{"compound": "GaBNP", "space_group": "P-6m2", "system": "+1.2% biaxial strain in the (0001) plane", "method": "PBE+D3(BJ)", "calculated direct gap E_g,dir [eV]": 0.492}
{"compound": "HfTi4C2N3", "space_group": "R3m", "system": "-0.5% biaxial strain in the (0001) plane", "method": "PET-OMat-S (machine-learned potential)", "total energy per atom referenced to zero strain [meV atom⁻¹]": 0.832, "⟨σ_∥⟩ (tension positive) [GPa]": -2.598}